First-principles data

When the reaction Ru(PhEt)(chd)* → Ru(cyclo[C(CH2CH2)CHCHCHCHCH])(chd)* + H* on Ru(10-15) precovered with 11.8 H per nm² (1.69 nm² cell, PhEt: ethylbenzene, chd: 1,3-cyclohexadiene) is calculated with RPBE//rev-vdW-DF2 (remark: any barrier to entering the layer is left out), the energy of the transition state relative to the gas-phase reactant is 0.76 eV. We ran r2SCAN+rVV10//rev-vdW-DF2 on the reaction Rh(EtCp)(cod)* → Rh(cod)* + (EtCp)* on Rh(211) precovered with 11.2 H per nm² (1.78 nm² cell, cod: 1,5-cyclooctadiene) (remark: the same calculation in rev-vdW-DF2 missed its lab check on clean surfaces' barriers; the slab's lower magnetic state isn't used) and found that its energy of the transition state relative to the gas-phase reactant is -2.81 eV.